Task: estimate the SCAN+rVV10 result for a substitutional Br impurity at the S site (Br_S) in uranium oxysulfide in #129 (substituted fraction x = 1/8) (remark: doubtful: it includes the strain energy of another functional's geometry).
Answer: ΔE_sub 0.76 eV